Simulation summary

At the PET-MAD-S 1.6 (machine-learned potential) level, Y6WO12 (R-3) (remark: without LO-TO splitting) shows an ω_max(Γ) of 785 1/cm. At the PET-OMat-S (machine-learned potential) level, Sc4HfTiIn6 (I4/mmm) (biaxially strained by +0.75% in the (001) plane) (remark: without LO-TO splitting) shows an ω_max(Γ) of 231 1/cm.